{"formula": "Cd₅ZnSe₅Te", "sg": "Pmm2, orthorhombic", "case": "Tl_Cd defect (site 5 of 5), 1/10 substitution", "xc": "WC", "remark": "doubtful: it includes the strain energy of another functional's geometry", "substitutional energy [eV]": 0.85}
{"formula": "Pd₅Cu₂Sb", "sg": "Fmmm, orthorhombic", "case": "Zn_Cu defect, 1/8 substitution", "xc": "HSE", "substitutional energy [eV]": -1.22}
{"formula": "WSi", "sg": "P4/nmm, tetragonal", "case": "Ge_Si defect, 1/16 substitution", "xc": "r²SCAN", "substitutional energy [eV]": 0.81}
{"formula": "PdGeSe3", "sg": "C2/m", "case": "Al substituting for Ge, 1 in 6", "xc": "HSE", "remark": "doubtful: it includes the strain energy of another functional's geometry", "substitutional energy [eV]": -0.36}
{"formula": "Ba₂LaTaO₆", "sg": "R-3, rhombohedral", "case": "Hf_Ba defect, 1/8 substitution", "xc": "vdW-DF2", "substitutional energy [eV]": 4.11}
{"formula": "Nb₂Cr₃Al", "sg": "R-3m, rhombohedral", "case": "Cd_Al defect, 1/4 substitution", "xc": "HSE", "substitutional energy [eV]": 2.77}
{"formula": "ZrNi₄P₂", "sg": "P4₂/mnm, tetragonal", "case": "W_Zr defect, 1/4 substitution", "xc": "LDA", "remark": "doubtful: it includes the strain energy of another functional's geometry", "substitutional energy [eV]": 3.24}
{"formula": "ScInTe3", "sg": "Cc", "case": "Y substituting for Sc, 1 in 6", "xc": "r²SCAN", "remark": "doubtful: it includes the strain energy of another functional's geometry", "substitutional energy [eV]": -0.58}